First-principles data

Formula & Symmetry & System & Theory & Result \\
\hline
PdSnTe4 & P2/m & 119Sn Mössbauer spectrum & r2SCAN+rVV10 & isomer shift (IS) at the Sn site relative to CaSnO$_{3}$ or SnO$_{2}$ 2.25 mm/s; quadrupole splitting (QS) at the Sn site 0.39 mm/s; principal EFG component V$_{zz}$ at the Sn site -4.44 ×10²¹ V/m²; EFG asymmetry parameter η at the Sn site 0.67 \\
ordered Zr$_{0.25}$Ti$_{0.75}$Au & P4mm & - & r2SCAN meta-GGA & magnetic moment per atom 0.0 Bohr magnetons per atom \\
MoPd$_{12}$Au$_{3}$ intermetallic & P4/mmm & - & r2SCAN meta-GGA & Mo spin moment magnitude (with SOC) 0.27 Bohr magnetons; net spin magnetisation including spin-orbit coupling 0.26 μB per formula unit \\
NpFeCoP$_{2}$ (neptunium iron cobalt phosphide) & I$\bar{4}$m2 & Np-237 Moessbauer spectrometry & r2SCAN meta-GGA & Np isomer shift relative to NpAl$_{2}$ 19 mm/s \\